When As₃₂B₃₂Ni (P-43m) is calculated with DFT-r2SCAN, the mass density is 5.26 g/cc, the energy above the lowest-energy combination of other phases is 72 meV/atom and the cohesive energy of the solid is 4.59 eV atom⁻¹.
When a (10-1)-oriented Ca₂O₉Ti₅ surface (P-1) (on: cation) is calculated with r2SCAN+U, the E_ads(O) on a metal or metalloid ion is -1.91 eV, the ΔE_ads(OH) at a metal/metalloid cation site is -1.93 eV and the adsorption energy of O less that of OH on a metal or metalloid ion is 0.02 eV.
We ran r2SCAN+U on Cs2TiCl4 (Pnma) and found that its calculated min. direct gap is 2.14 eV and its calculated E_g (with SOC) is 2.14 eV.
When Mg6GeO8 (Fm-3m) is calculated with the study of doping limits (r2SCAN, against HSE06's band edges), the E_F − E_V at the p-type doping limit is 2.12 eV and the n-type Fermi-level pinning position below the conduction band edge is 1.33 eV.
We ran DFT-r2SCAN on a (110)-oriented Ga₂Ni₅Zn₆ surface (I-43m) (spin-restricted) and found that its work function is 4.79 eV.
We ran r2SCAN+rVV10 on Cl₂Cs₄PdTe₂ (Cmmm) and found that its formation energy from the elements is -1.56 eV atom⁻¹.
When Mg₂Ni₉Th (R-3m) is calculated with DFT-r2SCAN, the atomic volume is 13.3 Å^3/atom.
We ran r2SCAN+rVV10 on a (001)-oriented BaCaSb surface (I4/mmm) and found that its work function is 1.69 eV.
We ran DFT-PBEsol on a (112)-oriented B₃BeIr₄ surface (I4/mcm) and found that its work function is 5.01 eV.
We ran r2SCAN+rVV10 on WMoSe2S2 (P-6m2) and found that its atomic volume is 19.6 Å^3/atom.
When RuO₂ (ruthenium dioxide) (I4/m) is calculated with DFT-r2SCAN, the modulus of rigidity is 38 GPa and the E-modulus is 103 GPa.
When Co₂InSc₂ (P4/mbm) is calculated with DFT-r2SCAN, the mass density is 6.17 g/cc, the energy above the lowest-energy combination of other phases is 97 meV/atom, the cohesive energy of the solid is 4.28 eV atom⁻¹ and the Fermi-level density of states is 0.78 per eV per atom.
When spinel Sc₂Se₄Zn (temperature: 300, carriers: electrons, doping: 19) is calculated with DFT-r2SCAN, the ratio of the maximum n-type power factor along the best axis to the worst-axis power factor at the same carrier concentration (AMSET, 300 K) is 1.0, the peak dimensionless figure of merit for electron carriers at room temperature with an assumed phonon thermal conductivity κ_ph is 0.14, the deformation potential constant E_1 for electrons is 1.2 eV and the high-frequency dielectric constant used as input to AMSET is 8.0.
We ran DFT-HSE06 on Ge₂O₉Sr₃Zr (P-3m1) and found that its calculated min. direct gap is 4.61 eV.
When PSbTa₄W₁₈ (P4mm) is calculated with DFT-r2SCAN, the atomic volume is 16.4 Å^3/atom.
We ran DFT-r2SCAN on the (113) surface of ScGa3Al2 (P4/mmm) and found that its work function is 4.21 eV.